DFT results

formula	space group	case	method	remark	result	expt.
MnP-type NiSi	Pnma, orthorhombic	-	r²SCAN+rVV10	-	formation energy -0.5 eV/atom	formation enthalpy = -85.3 kJ/mol (298 K)
ordered W0.75Mo0.25S2	Pmm2, orthorhombic	V_W⁰ (site 2 of 3), 24-atom cell, from the pure elements	LDA	doubtful: it includes the strain energy of another functional's geometry	defect formation energy 6.6 eV	-
In2Ga2Se3S	-	sheet	GGA-PBEsol	-	enthalpy of mixing from the two-dimensional end members InGaS2 and InGaSe2 of the same structure type 9.825 meV atom⁻¹	-
CoRu3	Pm-3m	-	GGA-PBE	-	formation energy 0.1 eV/atom	-
HgZnSSe	P3m1	neutral Zn-on-Hg antisite (site 4 of 4), 48-atom cell, from the pure elements	AM05	doubtful: it includes the strain energy of another functional's geometry	defect formation energy -1.0 eV	-
BeZn2S3	P3m1	(11-20) surface, 5.5 Å film	GGA-PBEsol	-	EA 3.9 eV	-
beta-CSi	-	-	MACE-MPA-0 (machine-learned potential)	-	formation energy -0.3 eV/atom	formation enthalpy = -65.3 kJ/mol, or -0.338 eV/atom (cubic, beta, 298.15 K)
wurtzite InN	P63mc	(11-20) surface, 7.2 Å film	GGA-PBEsol	-	ionization energy 5.4 eV	-